DFT results

[r2SCAN+rVV10] bare Si0.5Ge0.5(100), with buckled dimers (p(2×2)), Si atom (in F3Si; bonded to 3 F, and to Ge of the surface) of reacted SiF4 (split into F3Si (on Ge) and F (on Si)), coverage 0.82 per nm² (remark: one random arrangement of the alloy; other products may be lower): shortest bond length Si-F = 1.58 Å, longest bond length Si-F = 1.59 Å, bond length Si-Ge (to the surface) = 2.34 Å, height above the adsorbate-free surface's top heavy atom = 1.6 Å